surface reaction cyclo[C(C)CCHCHCH](a) → CCHCHCHCC(a) on the Ir(211) facet by r2SCAN+rVV10//rev-vdW-DF2 (remark: not checked against measurements) => reaction energy at infinite separation of the adsorbed species 0.06 eV
single Pt atom on S-deficient freestanding monolayer 1H-MoS2, two neighbouring S atoms removed from the top surface by HSE06+rVV10 on r2SCAN+rVV10 geometries (remark: not checked against measurements) => top-to-bottom penetration barrier (Eb) from the as-landed adsorbed state 4.03 eV, Ea for penetration of the sheet from below, from the landing site 1.21 eV
the reaction 2 Ru(C6H6)(chd)(g) + 6 SiH3Cl(g) → Ru2Si3(s) + 2 C6H6(g) + 3 SiCl2(g) + 6 C2H2(g) + 11 H2(g), chd: 1,3-cyclohexadiene by CCSD(T) with measured sublimation enthalpies and rev-vdW-DF2's formation energy of the solid => ΔrH(298 K) 11.40 eV
Re(0001) with 1.0 Br/nm² on the terrace, etch step *ReBr + *Br → ReBr2(g) (the Re is an adatom, and takes Br from the terrace), periodic surface cell, 1.05 nm² in area by r2SCAN+rVV10 => Bader charge of the reacting Br atom at the transition state -0.46 e